Simulation summary

[r²SCAN+rVV10] cubic In3GaSb4 (space group P-43m): distance to the next valence band = 0.00 eV
[r²SCAN] Tb2Ge2O7 (space group P41212): electrons per atom (filled shells, O 2p) = 5.0, band centre from the valence band top (filled shells, O 2p) = -1.74 eV
[r²SCAN] trigonal CaAu2ZnGa2 (space group P-3m1) (remark: metallic, and in good metals electrons carry most of the heat): bulk over shear modulus = 3.26, longitudinal sound speed = 3.47 km/s, transverse sound speed = 1.62 km/s, mean sound speed = 1.82 km/s, Debye temperature = 202 K, minimum lattice thermal conductivity = 0.52 W/(m K)
[r²SCAN+rVV10] Tl5AcS4 (space group C2/m): distance to the next valence band = 0.54 eV
[r²SCAN] monoclinic CsC2N5 (space group C2/c): calculated band gap = 4.7 eV
[r²SCAN] monoclinic Ca3Au2Ga4 (space group C2/m): width of hyperbolic range = 0.00 eV, mean interband ε2 from 800 to 2500 nm = 31
[r²SCAN] tetragonal Ti4Ir5Al (space group P4/mmm): electrons per atom (filled shells, Ti 3d) = 2.8, band centre from the Fermi level (filled shells, Ti 3d) = -3.33 eV, electrons per atom (filled shells, Ir 5d) = 8.0, band centre from the Fermi level (filled shells, Ir 5d) = -3.90 eV, electrons per atom (filled shells, Al 3p) = 2.3, band centre from the Fermi level (filled shells, Al 3p) = -5.07 eV
[r²SCAN+rVV10 shifted to the HSE06 gap] orthorhombic Rb3Mg2Br7 (space group Cmmm): refractive index at long wavelengths = 1.76, electronic permittivity = 3.11, refractive index at 589 nm = 1.79, birefringence at long wavelengths = 0.007, birefringence at 589 nm = 0.007, Abbe number = 35
[r²SCAN] trigonal KPdAlF6 (space group P312): energy of formation = -2.9 eV/atom
[r²SCAN] triclinic Ge5Si11 (space group P1): distance to the next valence band = 0.00 eV
[r²SCAN] orthorhombic TiW2Si6 (space group C222): shear modulus = 162 GPa, Young's modulus = 385 GPa, Poisson ratio = 0.19, density = 7.98 g/cm³, hydrostatic bulk modulus = 204 GPa, universal anisotropy index = 0.04
[r²SCAN] monoclinic SrGa2TiO6 (space group C2/c): volume = 14 Å³/atom